Calculated properties

PBEsol gives Cs (space group P63/mmc) a near-Fermi-level density of states (DOS, window half-width ≈ 0.2 eV) of 1.245 states/eV per atom and an average v_F of 4.973 10⁵ m/s.

PBE gives an YVSi₂(010) slab (space group Pmc2₁, #26) (16.1 Å thick film) a near-Fermi-level density of states (DOS, window half-width ≈ 0.2 eV) of 0.727 states/eV per atom.